Relaxed structures from a DFT study of SiCl4 adsorbed on Si-terminated TaSi2(10-12) precovered with 11.8 Si per nm²

They can include metastable forms and reference structures, such as a clean host or a free molecule. Learned potentials proposed many of the starting structures, and made any amorphous part.

A slab (Cl4Si79Ta27), relaxed in rev-vdW-DF2 with the first 45 atoms held:
110
Lattice="14.3049 0 0 -4.6427 10.6756 0 0 0 27.5" pbc="T T F"
Si 10.787 1.638 6
Si 6.519 2.264 6.038
Si -0.298 5.197 6
Si 9.74 5.822 6.038
Si 2.923 8.755 6
Si -1.344 9.381 6.038
Si 13.721 0.529 6.488
Si 2.636 4.087 6.488
Si 5.857 7.646 6.488
Ta 8.317 0.564 6.88
Si 4.068 1.101 6.86
Ta 11.538 4.123 6.88
Si 7.289 4.66 6.86
Ta 0.454 7.681 6.88
Si 10.509 8.218 6.86
Ta 0.257 3.004 7.31
Ta 3.478 6.563 7.31
Ta 6.698 10.121 7.31
Ta 1.67 0.107 7.74
Ta 4.891 3.665 7.74
Ta 8.112 7.224 7.74
Si 9.069 3.049 7.759
Si -2.015 6.607 7.759
Si 1.205 10.166 7.759
Si 12.182 1.921 8.132
Si 1.098 5.48 8.132
Si 4.319 9.038 8.132
Si 6.761 2.045 8.581
Si 2.493 2.671 8.62
Si 9.981 5.604 8.581
Si 5.714 6.229 8.62
Si -1.103 9.162 8.581
Si 8.935 9.788 8.62
Si 9.695 0.936 9.069
Si -1.389 4.494 9.069
Si 1.831 8.053 9.069
Si 0.042 1.508 9.442
Si 3.263 5.067 9.442
Si 6.483 8.625 9.442
Ta 4.291 0.971 9.461
Ta 7.512 4.53 9.461
Ta 10.733 8.088 9.461
Ta 10.536 3.411 9.891
Ta -0.548 6.97 9.891
Ta 2.672 10.528 9.891
Si 5.049 3.464 10.302
Si 8.244 7.004 10.286
Ta 4.081 7.638 10.335
Si -2.828 10.559 10.284
Ta 11.937 0.521 10.356
Ta 0.862 4.088 10.357
Si 8.185 2.294 10.719
Si 11.392 5.867 10.669
Si 0.305 9.413 10.701
Si 2.75 2.481 11.149
Si 5.97 6.019 11.135
Si 9.188 9.606 11.139
Si 12.788 3.102 11.198
Si 4.902 10.148 11.182
Si 1.688 6.65 11.288
Si 8.893 4.882 11.64
Si 5.674 1.347 11.652
Si -2.157 8.422 11.656
Ta 3.552 4.952 12.017
Ta 0.325 1.405 12.055
Si 10.365 1.938 12.149
Si -0.738 5.499 12.134
Ta 6.767 8.496 12.092
Si 2.452 9.025 12.104
Ta 9.721 7.376 12.332
Ta 3.223 0.228 12.361
Ta 6.518 3.802 12.414
Ta 11.105 4.5 12.841
Ta 7.855 0.886 12.932
Si 4.263 7.376 12.944
Ta 0.052 8.049 12.948
Si 12.126 0.292 13.02
Si 1.212 3.899 12.988
Si 4.193 2.652 13.228
Si -3.68 9.733 13.248
Si 7.4 6.18 13.293
Si 0.861 10.455 13.639
Si 12.88 2.655 13.655
Si 8.943 3.261 13.689
Si -2.439 6.874 13.706
Si 5.281 10.185 13.657
Si 1.926 1.703 14.195
Si 5.144 5.203 14.227
Si 8.469 8.7 14.332
Si 2.353 7.959 14.424
Si 0.194 5.838 14.487
Si 2.557 5.557 14.624
Si 9.354 6.334 14.719
Si 6.015 7.673 14.716
Si 13.91 0.506 14.772
Si 6.879 2.955 14.828
Si -1.273 9.8 14.766
Si -1.742 4.417 15.15
Si 6.794 0.733 15.451
Si 3.769 9.708 15.461
Si 3.711 2.602 15.553
Si 10.154 4.272 15.587
Si -1.248 7.59 15.585
Si 4.601 0.495 16.354
Si 4.009 4.832 16.367
Cl 10.173 8.837 17.781
Cl 7.061 10.044 17.77
Cl 7.577 6.773 18.126
Si 8.297 8.629 18.561
Cl 8.385 8.862 20.579

A slab (Cl4Si79Ta27), relaxed in rev-vdW-DF2 with the first 45 atoms held:
110
Lattice="14.3049 0 0 -4.6427 10.6756 0 0 0 27.5" pbc="T T F"
Si 10.787 1.638 6
Si 6.519 2.264 6.038
Si -0.298 5.197 6
Si 9.74 5.822 6.038
Si 2.923 8.755 6
Si -1.344 9.381 6.038
Si 13.721 0.529 6.488
Si 2.636 4.087 6.488
Si 5.857 7.646 6.488
Ta 8.317 0.564 6.88
Si 4.068 1.101 6.86
Ta 11.538 4.123 6.88
Si 7.289 4.66 6.86
Ta 0.454 7.681 6.88
Si 10.509 8.218 6.86
Ta 0.257 3.004 7.31
Ta 3.478 6.563 7.31
Ta 6.698 10.121 7.31
Ta 1.67 0.107 7.74
Ta 4.891 3.665 7.74
Ta 8.112 7.224 7.74
Si 9.069 3.049 7.759
Si -2.015 6.607 7.759
Si 1.205 10.166 7.759
Si 12.182 1.921 8.132
Si 1.098 5.48 8.132
Si 4.319 9.038 8.132
Si 6.761 2.045 8.581
Si 2.493 2.671 8.62
Si 9.981 5.604 8.581
Si 5.714 6.229 8.62
Si -1.103 9.162 8.581
Si 8.935 9.788 8.62
Si 9.695 0.936 9.069
Si -1.389 4.494 9.069
Si 1.831 8.053 9.069
Si 0.042 1.508 9.442
Si 3.263 5.067 9.442
Si 6.483 8.625 9.442
Ta 4.291 0.971 9.461
Ta 7.512 4.53 9.461
Ta 10.733 8.088 9.461
Ta 10.536 3.411 9.891
Ta -0.548 6.97 9.891
Ta 2.672 10.528 9.891
Si 5.049 3.464 10.302
Si 8.244 7.004 10.286
Ta 4.081 7.638 10.334
Si -2.828 10.559 10.284
Ta 11.937 0.521 10.356
Ta 0.862 4.088 10.357
Si 8.185 2.294 10.719
Si 11.392 5.867 10.669
Si 0.305 9.413 10.701
Si 2.75 2.481 11.149
Si 5.97 6.019 11.134
Si 9.188 9.606 11.139
Si 12.788 3.102 11.198
Si 4.902 10.148 11.182
Si 1.688 6.65 11.288
Si 8.892 4.882 11.64
Si 5.674 1.347 11.653
Si -2.157 8.422 11.656
Ta 3.552 4.952 12.017
Ta 0.325 1.405 12.055
Si 10.365 1.938 12.149
Si -0.738 5.499 12.134
Ta 6.767 8.496 12.092
Si 2.452 9.025 12.104
Ta 9.721 7.376 12.332
Ta 3.223 0.228 12.361
Ta 6.518 3.802 12.414
Ta 11.105 4.5 12.841
Ta 7.855 0.886 12.932
Si 4.263 7.376 12.944
Ta 0.052 8.049 12.948
Si 12.126 0.292 13.021
Si 1.211 3.899 12.988
Si 4.193 2.652 13.228
Si -3.68 9.733 13.248
Si 7.399 6.18 13.292
Si 0.861 10.455 13.64
Si 12.88 2.655 13.655
Si 8.942 3.261 13.689
Si -2.439 6.874 13.705
Si 5.281 10.185 13.657
Si 1.926 1.702 14.195
Si 5.143 5.202 14.227
Si 8.469 8.7 14.333
Si 2.352 7.958 14.424
Si 0.194 5.839 14.488
Si 2.557 5.556 14.624
Si 9.354 6.333 14.719
Si 6.014 7.672 14.716
Si 13.91 0.505 14.773
Si 6.878 2.955 14.828
Si -1.274 9.799 14.766
Si -1.743 4.418 15.149
Si 6.795 0.733 15.451
Si 3.769 9.708 15.46
Si 3.71 2.602 15.553
Si 10.154 4.272 15.587
Si -1.249 7.59 15.585
Si 4.602 0.495 16.352
Si 4.009 4.831 16.367
Cl 10.158 8.825 17.789
Cl 7.042 10.021 17.776
Cl 7.569 6.748 18.115
Si 8.28 8.605 18.563
Cl 8.361 8.827 20.583

A slab (Cl4Si79Ta27), relaxed in rev-vdW-DF2 with the first 45 atoms held:
110
Lattice="14.3049 0 0 -4.6427 10.6756 0 0 0 27.5" pbc="T T F"
Si 10.787 1.638 6
Si 6.519 2.264 6.038
Si -0.298 5.197 6
Si 9.74 5.822 6.038
Si 2.923 8.755 6
Si -1.344 9.381 6.038
Si 13.721 0.529 6.488
Si 2.636 4.087 6.488
Si 5.857 7.646 6.488
Ta 8.317 0.564 6.88
Si 4.068 1.101 6.86
Ta 11.538 4.123 6.88
Si 7.289 4.66 6.86
Ta 0.454 7.681 6.88
Si 10.509 8.218 6.86
Ta 0.257 3.004 7.31
Ta 3.478 6.563 7.31
Ta 6.698 10.121 7.31
Ta 1.67 0.107 7.74
Ta 4.891 3.665 7.74
Ta 8.112 7.224 7.74
Si 9.069 3.049 7.759
Si -2.015 6.607 7.759
Si 1.205 10.166 7.759
Si 12.182 1.921 8.132
Si 1.098 5.48 8.132
Si 4.319 9.038 8.132
Si 6.761 2.045 8.581
Si 2.493 2.671 8.62
Si 9.981 5.604 8.581
Si 5.714 6.229 8.62
Si -1.103 9.162 8.581
Si 8.935 9.788 8.62
Si 9.695 0.936 9.069
Si -1.389 4.494 9.069
Si 1.831 8.053 9.069
Si 0.042 1.508 9.442
Si 3.263 5.067 9.442
Si 6.483 8.625 9.442
Ta 4.291 0.971 9.461
Ta 7.512 4.53 9.461
Ta 10.733 8.088 9.461
Ta 10.536 3.411 9.891
Ta -0.548 6.97 9.891
Ta 2.672 10.528 9.891
Si 5.049 3.465 10.302
Si 8.244 7.005 10.288
Ta 4.081 7.638 10.336
Si -2.828 10.558 10.283
Ta 11.937 0.521 10.354
Ta 0.861 4.088 10.358
Si 8.185 2.293 10.719
Si 11.392 5.868 10.668
Si 0.306 9.412 10.701
Si 2.751 2.481 11.149
Si 5.97 6.021 11.136
Si 9.187 9.606 11.138
Si 12.787 3.101 11.197
Si 4.903 10.147 11.182
Si 1.688 6.65 11.289
Si 8.89 4.883 11.64
Si 5.674 1.347 11.651
Si -2.157 8.421 11.655
Ta 0.327 1.406 12.047
Ta 3.55 4.95 12.018
Si 10.364 1.938 12.149
Si -0.737 5.498 12.138
Ta 6.769 8.496 12.1
Si 2.452 9.025 12.104
Ta 9.72 7.376 12.335
Ta 3.224 0.228 12.359
Ta 6.519 3.803 12.414
Ta 11.103 4.501 12.838
Ta 7.854 0.885 12.931
Si 4.261 7.374 12.947
Si 12.123 0.297 13.014
Si 1.207 3.899 12.992
Ta 0.05 8.048 12.95
Si 4.196 2.65 13.227
Si -3.678 9.734 13.241
Si 7.401 6.18 13.296
Si 0.862 10.453 13.637
Si 12.885 2.661 13.657
Si 8.942 3.259 13.691
Si -2.438 6.873 13.703
Si 5.281 10.184 13.658
Si 1.928 1.7 14.193
Si 5.14 5.203 14.227
Si 2.351 7.953 14.426
Si 8.485 8.708 14.352
Si 0.193 5.849 14.5
Si 2.553 5.548 14.632
Si 13.909 0.522 14.743
Si 9.354 6.336 14.728
Si 6.016 7.668 14.721
Si 6.872 2.947 14.822
Si -1.273 9.805 14.767
Si -1.751 4.431 15.139
Si 6.789 0.729 15.452
Si 3.768 9.709 15.461
Si 3.711 2.594 15.551
Si 10.154 4.268 15.588
Si -1.261 7.597 15.59
Si 4.597 0.491 16.364
Si 4.008 4.822 16.368
Cl 0.671 3.029 17.75
Cl -3.573 10.406 18.003
Cl 12.308 1.055 18.08
Si -0.051 1.326 18.615
Cl 0.079 1.495 20.637

A slab (Cl4Si79Ta27), relaxed in rev-vdW-DF2 with the first 45 atoms held:
110
Lattice="14.3049 0 0 -4.6427 10.6756 0 0 0 27.5" pbc="T T F"
Si 10.787 1.638 6
Si 6.519 2.264 6.038
Si -0.298 5.197 6
Si 9.74 5.822 6.038
Si 2.923 8.755 6
Si -1.344 9.381 6.038
Si 13.721 0.529 6.488
Si 2.636 4.087 6.488
Si 5.857 7.646 6.488
Ta 8.317 0.564 6.88
Si 4.068 1.101 6.86
Ta 11.538 4.123 6.88
Si 7.289 4.66 6.86
Ta 0.454 7.681 6.88
Si 10.509 8.218 6.86
Ta 0.257 3.004 7.31
Ta 3.478 6.563 7.31
Ta 6.698 10.121 7.31
Ta 1.67 0.107 7.74
Ta 4.891 3.665 7.74
Ta 8.112 7.224 7.74
Si 9.069 3.049 7.759
Si -2.015 6.607 7.759
Si 1.205 10.166 7.759
Si 12.182 1.921 8.132
Si 1.098 5.48 8.132
Si 4.319 9.038 8.132
Si 6.761 2.045 8.581
Si 2.493 2.671 8.62
Si 9.981 5.604 8.581
Si 5.714 6.229 8.62
Si -1.103 9.162 8.581
Si 8.935 9.788 8.62
Si 9.695 0.936 9.069
Si -1.389 4.494 9.069
Si 1.831 8.053 9.069
Si 0.042 1.508 9.442
Si 3.263 5.067 9.442
Si 6.483 8.625 9.442
Ta 4.291 0.971 9.461
Ta 7.512 4.53 9.461
Ta 10.733 8.088 9.461
Ta 10.536 3.411 9.891
Ta -0.548 6.97 9.891
Ta 2.672 10.528 9.891
Si 5.049 3.465 10.302
Si 8.244 7.005 10.288
Ta 4.081 7.638 10.336
Si -2.828 10.558 10.283
Ta 11.937 0.521 10.354
Ta 0.861 4.088 10.358
Si 8.185 2.293 10.719
Si 11.392 5.868 10.668
Si 0.306 9.412 10.701
Si 2.751 2.481 11.149
Si 5.97 6.02 11.136
Si 9.187 9.606 11.139
Si 12.787 3.101 11.197
Si 4.903 10.147 11.182
Si 1.688 6.65 11.289
Si 8.89 4.883 11.64
Si 5.674 1.347 11.651
Si -2.157 8.421 11.655
Ta 0.327 1.406 12.047
Ta 3.55 4.95 12.018
Si 10.364 1.938 12.148
Si -0.737 5.498 12.138
Ta 6.769 8.496 12.1
Si 2.452 9.025 12.104
Ta 9.72 7.376 12.335
Ta 3.224 0.228 12.359
Ta 6.519 3.803 12.414
Ta 11.103 4.501 12.838
Ta 7.854 0.885 12.931
Si 4.261 7.374 12.947
Si 12.122 0.297 13.014
Si 1.208 3.899 12.992
Ta 0.05 8.048 12.95
Si 4.196 2.65 13.227
Si -3.678 9.734 13.241
Si 7.401 6.18 13.296
Si 0.862 10.453 13.637
Si 12.885 2.661 13.657
Si 8.942 3.259 13.691
Si -2.438 6.873 13.703
Si 5.281 10.184 13.658
Si 1.927 1.7 14.193
Si 5.14 5.203 14.227
Si 2.352 7.954 14.426
Si 8.485 8.708 14.352
Si 0.193 5.848 14.499
Si 2.553 5.548 14.632
Si 13.908 0.523 14.743
Si 9.354 6.336 14.728
Si 6.016 7.668 14.721
Si 6.872 2.947 14.822
Si -1.273 9.805 14.766
Si -1.751 4.431 15.139
Si 6.789 0.729 15.452
Si 3.768 9.709 15.462
Si 3.71 2.594 15.551
Si 10.154 4.268 15.588
Si -1.261 7.597 15.59
Si 4.597 0.491 16.364
Si 4.007 4.821 16.368
Cl 0.657 3.013 17.756
Cl -3.573 10.39 17.986
Cl 12.304 1.026 18.085
Si -0.053 1.302 18.613
Cl 0.086 1.458 20.635

A slab (Cl4Si79Ta27), relaxed in rev-vdW-DF2 with the first 45 atoms held:
110
Lattice="14.3049 0 0 -4.6427 10.6756 0 0 0 27.5" pbc="T T F"
Si 10.787 1.638 6
Si 6.519 2.264 6.038
Si -0.298 5.197 6
Si 9.74 5.822 6.038
Si 2.923 8.755 6
Si -1.344 9.381 6.038
Si 13.721 0.529 6.488
Si 2.636 4.087 6.488
Si 5.857 7.646 6.488
Ta 8.317 0.564 6.88
Si 4.068 1.101 6.86
Ta 11.538 4.123 6.88
Si 7.289 4.66 6.86
Ta 0.454 7.681 6.88
Si 10.509 8.218 6.86
Ta 0.257 3.004 7.31
Ta 3.478 6.563 7.31
Ta 6.698 10.121 7.31
Ta 1.67 0.107 7.74
Ta 4.891 3.665 7.74
Ta 8.112 7.224 7.74
Si 9.069 3.049 7.759
Si -2.015 6.607 7.759
Si 1.205 10.166 7.759
Si 12.182 1.921 8.132
Si 1.098 5.48 8.132
Si 4.319 9.038 8.132
Si 6.761 2.045 8.581
Si 2.493 2.671 8.62
Si 9.981 5.604 8.581
Si 5.714 6.229 8.62
Si -1.103 9.162 8.581
Si 8.935 9.788 8.62
Si 9.695 0.936 9.069
Si -1.389 4.494 9.069
Si 1.831 8.053 9.069
Si 0.042 1.508 9.442
Si 3.263 5.067 9.442
Si 6.483 8.625 9.442
Ta 4.291 0.971 9.461
Ta 7.512 4.53 9.461
Ta 10.733 8.088 9.461
Ta 10.536 3.411 9.891
Ta -0.548 6.97 9.891
Ta 2.672 10.528 9.891
Si 5.049 3.465 10.302
Si 8.244 7.005 10.288
Ta 4.081 7.638 10.336
Si -2.828 10.559 10.283
Ta 11.937 0.521 10.354
Ta 0.861 4.088 10.358
Si 8.185 2.293 10.719
Si 11.392 5.868 10.668
Si 0.306 9.412 10.701
Si 2.751 2.481 11.149
Si 5.97 6.021 11.136
Si 9.187 9.606 11.139
Si 12.787 3.101 11.198
Si 4.903 10.147 11.182
Si 1.688 6.65 11.289
Si 8.89 4.884 11.64
Si 5.674 1.347 11.651
Si -2.157 8.421 11.655
Ta 0.327 1.406 12.047
Ta 3.55 4.95 12.018
Si 10.364 1.938 12.149
Si -0.737 5.498 12.138
Ta 6.769 8.496 12.1
Si 2.452 9.025 12.104
Ta 9.72 7.376 12.335
Ta 3.224 0.228 12.359
Ta 6.519 3.803 12.413
Ta 11.103 4.501 12.838
Ta 7.854 0.885 12.931
Si 4.262 7.374 12.947
Si 12.123 0.297 13.014
Si 1.208 3.899 12.992
Ta 0.05 8.048 12.95
Si 4.196 2.65 13.227
Si -3.679 9.734 13.242
Si 7.401 6.18 13.296
Si 0.862 10.453 13.637
Si 12.886 2.662 13.657
Si 8.942 3.259 13.691
Si -2.437 6.873 13.703
Si 5.281 10.185 13.658
Si 1.928 1.7 14.193
Si 5.14 5.203 14.226
Si 2.351 7.953 14.426
Si 8.485 8.708 14.352
Si 0.194 5.85 14.5
Si 2.553 5.547 14.632
Si 13.908 0.523 14.744
Si 9.354 6.336 14.728
Si 6.016 7.668 14.721
Si 6.872 2.947 14.821
Si -1.273 9.805 14.767
Si -1.752 4.432 15.138
Si 6.79 0.729 15.451
Si 3.768 9.708 15.461
Si 3.712 2.594 15.551
Si 10.153 4.268 15.588
Si -1.262 7.597 15.591
Si 4.598 0.491 16.363
Si 4.009 4.821 16.367
Cl 0.681 3.08 17.738
Cl -3.545 10.461 18.01
Cl 12.33 1.095 18.101
Si -0.026 1.379 18.62
Cl 0.121 1.563 20.639
